Computed values

[r2SCAN] Sr₃In₄ (Immm, No. 71): electrons per atom (filled shells, In 5s) = 1.3, band centre from the Fermi level (filled shells, In 5s) = -5.52 eV, electrons per atom (filled shells, In 5p) = 2.7, band centre from the Fermi level (filled shells, In 5p) = -1.79 eV
[r2SCAN] NiCu₄Zn₃ (Immm, No. 71): formation energy = -0.12 eV/atom
[r²SCAN+U+rVV10] Rb₃TlMn₂Br₉ (P3̄m1, No. 164): net magnetic moment = 0.00 μB/atom
[r2SCAN] La7Zn3N2 (Cmmm): nearest neighbours (La–N) = 2.46 Å, nearest neighbours (La–Zn) = 3.37 Å